Simulation summary

Calculations on an O atom (bonded to 3 In and 1 Zn; 3.80 Å from the defect) at an O vacancy holding one H (charge +1; as H on metal; the missing O was bonded to 3 In; nearest metals In at 2.1 Å, In at 2.3 Å, In at 2.5 Å, Zn at 3.4 Å and In at 3.5 Å) in amorphous In-Ga-Zn oxide (In:Ga:Zn = 5:1:6) with HSE06 on r2SCAN geometries (remark: such values missed their lab check; a learned potential made the glass) yield a quadrupole coupling C_Q of ¹⁷O of 3.08 MHz. Calculations on interstitial H in amorphous In-Zn oxide (In:Zn = 2:1) (mean over samples) with r2SCAN + transition-state theory (remark: a learned potential made the glass; the activation energy is too high, to judge by measurements) yield a log10 of the defect's diffusivity in cm²/s (at 100 °C, Fermi level at the conduction band minimum, with trapping at charge -1) of -18.0, a log10 of the defect's diffusivity in cm²/s (at 200 °C, Fermi level at the conduction band minimum, with trapping at charge -1) of -14.5, a log10 of the defect's diffusivity in cm²/s (at 300 °C, Fermi level at the conduction band minimum, with trapping at charge -1) of -12.2 and a log10 of the defect's diffusivity in cm²/s (at 400 °C, Fermi level at the conduction band minimum, with trapping at charge -1) of -10.6. With HSE06 on r2SCAN geometries, we obtain for interstitial Be at the Ga core of the 90° Shockley partial in gallium monoarsenide (GaAs) in F-43m, no. 216 (Burgers vector 1/6⟨112⟩, line along ⟨110⟩, glide plane (111), core structure: glide set, with the double-period reconstruction, one defect per 16.0 Å of line) (remark: not checked against measurements; includes the potential of a charged line, which depends on the cell) a transition level above the bulk valence band (+2/0, at the core) of 0.89 eV. With PBEsol (partly with r2SCAN force constants) + T-matrix and Boltzmann transport, we obtain for a La substitutional on In (LaIn) in ZB indium monoarsenide (neutral, 1e20 defects/cm³) (remark: the same calculation in r2SCAN missed its lab check; from a small supercell, whose images affect the defect strongly; the host's gap nearly or wholly closes in this functional) a lattice thermal conductivity at 300 K (with only the defect's mass change) of 20.0 W/(m K) and a lattice thermal conductivity at 300 K (with only the defect's force-constant change) of 8.63 W/(m K). With LDA, we obtain for Mg/Hf co-doped rocksalt Al0.75Sc0.25N with 8.33% Mg and 8.33% Hf on the cation sites (stress-free, one quasi-random Al28Sc12Hf4Mg4N48 cell) (remark: the same calculation in r2SCAN+rVV10 missed its lab check) an energy relative to the wurtzite phase of -41.1 meV per formula unit. With harmonic transition-state theory on optB88-vdW//rev-vdW-DF2, we obtain for the reaction CH2C(O)CHC(CH2)O* → CH2C(O)CHC(CH)O* + H* on Rh(100) (remark: the same calculation in rev-vdW-DF2 missed its lab check on barriers) a log10 of the forward rate constant in s⁻¹ (200 °C) of 5.4, a log10 of the forward rate constant in s⁻¹ (300 °C) of 6.8, a log10 of the forward rate constant in s⁻¹ (400 °C) of 7.8 and a log10 of the backward rate constant in s⁻¹ (300 °C, per site at unit coverages) of 8.0. Calculations on gaseous Hf(NHMe)(NMe2)3⁻ (doublet, anion of: tris(dimethylamido)(methylamido)hafnium) with ωB97X-D3(BJ) (remark: the ion is at best metastable) yield a Hirshfeld charge on the Hf atom of 0.42 e, a Hirshfeld charge on the methylamido ligand of -0.35 e, a least positive Hirshfeld charge on one dimethylamido ligand of -0.42 e, a most positive Hirshfeld charge on one dimethylamido ligand of -0.33 e, a Hirshfeld spin population on the Hf atom of 0.72 and a Hirshfeld spin population on the methylamido ligand of 0.10. Calculations on the gas-phase dissociation MgCp(CF3)⁺ → MgCp⁺ + CF3 with ωB97M-V//ωB97X-D3(BJ) (remark: not checked against measurements) yield a dissociation energy at 0 K of 0.66 eV. With r2SCAN+rVV10, we obtain for CpZr(NMe2)3 adsorbed on clean Ta(110) (coverage 0.81 per nm², reacted: split into ZrC11H22N3 (on Ta) and H (on Ta), 2 C-H bonds opened and 1 Zr-C and 1 Zr-H bonds formed) (remark: this method missed its lab check; other products may be lower) a reactive adsorption energy from the gas (negative if exothermic) of -5.84 eV. Calculations on an O atom (bonded to 2 Ga and 1 Zn; 3.33 Å from the defect) at interstitial H (charge +1; as a hydroxyl; nearest metals Ga at 2.3 Å, Ga at 2.6 Å, Ga at 2.7 Å, Ga at 3.1 Å and Ga at 3.3 Å) in amorphous oxide of Ga and Zn in the atomic ratio 2:1 with LAK on r2SCAN geometries (remark: such values missed their lab check; a learned potential made the glass; includes a lasting rearrangement of the glass) yield a quadrupole coupling C_Q of ¹⁷O of 5.58 MHz. Calculations on a free-standing 2.94 nm thick (100) film of Co in Fm-3m (17 atomic layers, 300 K, current along [011]) with PBEsol (remark: not checked against measurements; a lower magnetic state may have been missed) yield a ballistic conductance per width (Fermi level shifted by -0.2 eV) of 52.6 G₀/nm, a ballistic conductance per width (Fermi level shifted by -0.1 eV) of 54.3 G₀/nm, a ballistic conductance per width (Fermi level shifted by +0.1 eV) of 56.8 G₀/nm and a ballistic conductance per width (Fermi level shifted by +0.2 eV) of 57.2 G₀/nm. Calculations on the reaction Mo(N(CH3)2)4* + O* → Mo(CH3NCH2)(N(CH3)2)3* + OH* on Mo(321) precovered with 10.8 O per nm² (1.67 nm² cell) with optB88-vdW//rev-vdW-DF2 (remark: the same calculation in rev-vdW-DF2 missed its lab check on clean surfaces' barriers; the layer rearranges into a higher form than its reference, and a lower one may exist) yield an activation barrier from the separately adsorbed reactants of 1.35 eV. Calculations on the reaction O-SnBr3* + NH3 → O-SnBr2(NH2)* + HBr (co-reactant's ligand exchange; following O-H* + SnBr4 → O-SnBr3* + HBr; the grafted Sn is bonded to one O of the surface) on SiO2(101) (α-cristobalite, 4.9 single silanols/nm²) (1.63 nm² cell) with RPBE//r2SCAN+rVV10 (remark: not checked against measurements) yield an adsorption energy before reaction (negative if bound) of -0.62 eV, a reaction energy (from the separated reactants to the separated products) of 0.74 eV, a reaction energy (from the separated reactants to the separated products, at the best site found) of 0.69 eV, a reaction energy (from the separated reactants to the adsorbed products, before desorption) of 0.69 eV and a desorption energy of the gaseous product of 0.06 eV. Calculations on the recoil ejection of AlF from the surface of AlN(10-10) slab whose top Al atoms each carry one F and whose top N atoms each carry one H (kick along the outward normal to the group AlF as a whole, which has 3 Al-N bonds to the surface and whose Al lies 1.56 Å below the highest atom, 0.93 nm² cell at 0 K, one trajectory after a recoil of 14.74 eV) with r2SCAN molecular dynamics yield a rise of the AlF (at 6.91 fs) of 0.53 Å, a rise of the AlF (at 14.17 fs) of 1.04 Å, a rise of the AlF (at 22.4 fs) of 1.53 Å, a rise of the AlF (at 32.9 fs) of 2.04 Å, a rise of the AlF (at 46.4 fs) of 2.55 Å and a rise of the AlF (at 62.9 fs) of 3.02 Å. With transition-state theory on r2SCAN+rVV10, we obtain for the etch step Br2(g) → Br (on a further Si) + Br (on a further Si), with the surface's Si-Si parted, and Si-H formed (the first reaction of Br2 near the Si-Si back bond of (*Si)SiBr3; once the site has reacted with 2 HBr) on Si(100)-(2×1), with one H on each dimer atom (1.18 nm² cell) (remark: this method missed its lab check on barriers; another bond may react more easily) a log10 of the rate of crossing the barrier in s⁻¹ (from the gas at 1 Torr, per free site, 25 °C) of -11.8, a log10 of the rate of crossing the barrier in s⁻¹ (from the gas at 1 Torr, per free site, 250 °C) of -6.1, a log10 of the rate of crossing the barrier in s⁻¹ (from the gas at 1 Torr, per free site, 600 °C) of -3.0, a log10 of the rate constant of crossing the barrier in s⁻¹ (from the adsorbed state, 25 °C) of -7.2, a log10 of the rate constant of crossing the barrier in s⁻¹ (from the adsorbed state, 250 °C) of 0.9 and a log10 of the rate constant of crossing the barrier in s⁻¹ (from the adsorbed state, 600 °C) of 5.1. Calculations on an In atom (bonded to 5 O; 3.21 Å from the defect) at interstitial H (charge -1; as a hydroxyl; nearest metals Zn at 2.3 Å, Zn at 2.4 Å, In at 2.8 Å, Zn at 3.0 Å and In at 3.0 Å) in amorphous oxide of In and Zn in the atomic ratio 1:2 with HSE06 on r2SCAN geometries (remark: such values missed their lab check, which had only other elements; a learned potential made the glass; it may ionize in a larger cell; metals trap two of the electrons, and in HSE06 such forms are almost never as stable as charge +1) yield a quadrupole coupling C_Q of ¹¹⁵In of 266 MHz. Calculations on CH3CH(CH3)OH* on hfac-precovered Ir(111) (1.9 hfac/nm²) (1.61 nm² cell, hfac: hexafluoroacetylacetonate) with rev-vdW-DF2 (remark: this method missed its lab check on clean surfaces) yield an adsorption energy (negative if bound) of -1.00 eV. With r2SCAN on HSE06 geometries, we obtain for the S-vacancy pair (SP–VGa) in zinc-blende gallium monophosphide (charge -1, spin 1/2, about Cs symmetry, nucleus: S with 3 Ga at 2.34 to 2.35 Å, part of the defect, 3.77 Å from the atom with the most spin) a quadrupole coupling eQVzz/h of ³³S of 17.9 MHz and a net spin on the atom (in its Voronoi cell) of 0.005 electrons. Calculations on O trapped at a vacancy of Zr in ZrB2 in P6/mmm with r2SCAN+rVV10 on rescaled r2SCAN geometries (remark: not checked against measurements) yield a log10 of the vacancies per host atom needed to trap half of the O (100 °C) of -24.7, a log10 of the vacancies per host atom needed to trap half of the O (400 °C) of -14.1 and a log10 of the vacancies per host atom needed to trap half of the O (800 °C) of -9.2. Calculations on Ag interstitial in a-Al2O3 (charge +2, Fermi level at mid-gap, mean over cells' lowest sites) with PBEsol on r2SCAN geometries (remark: not checked against measurements; a learned potential made the glass; the glass settled further in some cells) yield a solution energy (against bulk Ag) of 3.46 eV and a solution energy (against a free Ag atom) of 0.37 eV. Calculations on the gas-phase reaction MoH2Cp2 + Si(OCH3)(OSiH3)3 → MoH2(CH3O)Cp + Si(OSiH3)3(cyclo[CHCHCHCHCH]) (second reactant: a molecular model of a methoxy group; surface modeled: silica) with transition-state theory with Eckart tunneling on ωB97M-V//ωB97X-D3(BJ) (remark: not checked against measurements) yield a log10 of the reaction probability per collision (100 °C, high-pressure limit) of -37.9, a log10 of the reaction probability per collision (200 °C, high-pressure limit) of -31.7, a log10 of the reaction probability per collision (300 °C, high-pressure limit) of -27.5 and a log10 of the reaction probability per collision (400 °C, high-pressure limit) of -24.6. With HSE06, we obtain for a Ni interstitial defect (Ni(i)) in ordered Ga0.5Al0.5Sb in P-4m2, no. 115 (an ordered alloy) (remark: a lower state may be missing; this method missed its lab check on levels) a zero phonon line (electron capture at charge +1) of 0.80 eV, a relaxation energy (electron capture at charge +1) of 0.16 eV, a mean phonon energy (electron capture at charge +1) of 29 meV, a lower bound on the Huang Rhys factor (electron capture at charge +1) of 5.7, a classical barrier to nonradiative capture (electron capture at charge +1) of 0.62 eV and an emission peak if radiative (electron capture at charge +1) of 0.64 eV. With optB88-vdW on rev-vdW-DF2 geometries, we obtain for an ordered monolayer of the sulfonic acid C6H6O3S (R-SO3H → RSO3* + H*, R = phenyl, H* on a surface anion) on clean RuO2(110) (remark: not checked against measurements; r2SCAN+rVV10's magnetism here may be an artefact; a small difference, which magnifies errors; at one density or more, without spin, though the layer may be magnetic) a reaction energy per added molecule (on going from 2.55 to 3.40 per nm², negative if favourable) of -1.6 eV. Calculations on an I atom (in H2ISi; bonded to Si, and to Zn of the surface) of reacted SiH2I2 (split into H2ISi (on O and Zn) and I (on Zn)) on adsorbate-free wurtzite-type ZnO(10-10) (coverage 0.75 per nm²) with PBEsol ΔSCF on r2SCAN+rVV10 geometries (remark: its lab check passed, but had no case like this; other products may be lower) yield a core-level I 3d5/2 binding energy (from the vacuum level of the adsorbate-free surface, calibrated to one measured line) of 625.77 eV. With ωB97X-D3(BJ), we obtain for the product complex of the gas-phase ligand exchange W(CH3)6 + AlCl3 → W(CH3)5Cl + Al(CH3)Cl2 (singlet) a W-C distance (bond that the reaction breaks) of 4.91 Å, a W-C Mayer bond order (bond that the reaction breaks) of 0.00, a Al-Cl distance (bond that the reaction breaks) of 2.23 Å, a Al-Cl Mayer bond order (bond that the reaction breaks) of 0.75, a W-Cl distance (bond that the reaction forms) of 2.68 Å and a W-Cl Mayer bond order (bond that the reaction forms) of 0.47. With r2SCAN+rVV10, we obtain for the band of the C-C stretch of CH3 bonded to C (mixed with the rock of CH3 bonded to C; the higher in wavenumber of 2 such; one mode per cell) at the reacting site before the step O-AlMe(OiPr)* + H2O → O-Al(OH)(OiPr)* + CH4 (earlier: AlMe2(OiPr) monomer binds at O-H and loses Me as CH4) on amorphous InGaZnO4 with 6.9 OH/nm² (1.2 nm² cell) (remark: not checked against measurements; one small patch, and a learned potential made the glass) an infrared intensity (per cell, field normal to the surface) of 1.4 km/mol. With r2SCAN ΔSCF on r2SCAN+rVV10 geometries, we obtain for a C atom (bonded to 2 C and F, and to Zr of the surface) of intact adsorbed hexafluorobutadiene on hydroxylated monoclinic ZrO2(-111), with 4.5 bridging OH per nm² (coverage 0.75 per nm²) (remark: not checked against measurements) a core-level C 1s binding-energy shift (relative to C bonded to 2 C and F in gaseous C4F6) of -3.65 eV, an initial-state part of the C 1s shift (relative to C bonded to 2 C and F in gaseous C4F6) of -1.97 eV and a final-state (screening) part of the C 1s shift (relative to C bonded to 2 C and F in gaseous C4F6) of -1.68 eV. With r2SCAN, we obtain for an In atom (with a share of the trapped electrons; neighbours O at 2.10, 2.13, 2.16 and 2.24 Å; nearest metal In at 2.83 Å; 2.65 Å from the defect) at interstitial H (charge -1; as a hydroxyl; nearest metals Zn at 2.4 Å, In at 2.7 Å, In at 2.8 Å, In at 2.8 Å and Ga at 3.4 Å) in amorphous indium gallium zinc oxide with an atomic ratio of In:Ga:Zn = 4:2:3 (remark: not checked against measurements; a learned potential made the glass; it may ionize in a larger cell; metals trap two of the electrons, and in HSE06 such forms are almost never as stable as charge +1; includes a lasting rearrangement of the glass; without the cell's charged background, about 0.2 eV higher per unit of positive charge; with the core hole its sign may differ) an initial-state In 1s binding-energy shift (relative to its element's mean in the defect-free film) of 0.36 eV and an initial-state In 1s binding-energy shift (relative to the same atom without the defect) of 0.56 eV. With PBEsol on r2SCAN geometries, we obtain for a Ru substitutional on Si (RuSi) in dipalladium silicide (Pd2Si) in P-62m, no. 189 (the lowest of the inequivalent sites) (remark: not checked against measurements) a solution energy (against bulk Ru and bulk Si) of 4.12 eV. With r2SCAN, we obtain for an O atom (bonded to 3 Ga; 2.91 Å from the defect) at an O vacancy holding one H (charge -1; as H on metal; the missing O was bonded to 3 Ga; nearest metals Ga at 1.9 Å, Ga at 1.9 Å, Ga at 2.0 Å, Ga at 2.6 Å and Ga at 3.2 Å) in Ga2O3 with an amorphous structure (remark: not checked against measurements; a learned potential made the glass; metals trap two of the electrons; without the cell's charged background, about 0.2 eV higher per unit of positive charge; with the core hole its sign may differ) an initial-state O 1s binding-energy shift (relative to its element's mean in the defect-free film) of 0.56 eV and an initial-state O 1s binding-energy shift (relative to the same atom without the defect) of -0.09 eV. With r2SCAN, we obtain for an O atom (bonded to 2 Ga and 1 Zn; 3.36 Å from the defect) at interstitial H (charge +1; as a hydroxyl; nearest metals Zn at 2.4 Å, Ga at 2.5 Å, Zn at 2.5 Å, In at 2.9 Å and In at 3.1 Å) in amorphous In-Ga-Zn oxide (In:Ga:Zn = 3:2:1) (remark: such values missed their lab check; a learned potential made the glass) a quadrupole coupling C_Q of ¹⁷O of 5.19 MHz and a field-gradient asymmetry η of 0.16. With rev-vdW-DF2, we obtain for AsH3 on an otherwise clean Ni(111) surface (coverage 1.20 per nm², intact) (remark: at best metastable, as a reacted form is lower in r2SCAN+rVV10) a shortest bond from adsorbate As to surface Ni of 2.27 Å.